crystal & space group & case & functional & result \\
\hline
Na2CoP2O7 & P-1 & element: Na & r²SCAN & energy above hull after full Na removal 52 meV atom⁻¹ \\
Pt$_{3}$Bi$_{4}$Se$_{3}$ & P31m & - & r²SCAN+rVV10 & computed E$_{gap}$ 0.00 eV \\